Simulation summary

W2Al3Ge (Amm2, #38); PET-OMAD-S (machine-learned potential) (remark: doubtful: the cell and its end members may not have kept one structure); energy of mixing ΔE_mix (reference states: WGe2 and WAl2, both in space group I4/mmm): -10.06 meV atom⁻¹
WAlGe (I4mm, #107); HSE06 (remark: doubtful: it includes the strain energy of another functional's geometry); energy of mixing ΔE_mix (reference states: WGe2 and WAl2, both in space group I4/mmm): -103.3 meV atom⁻¹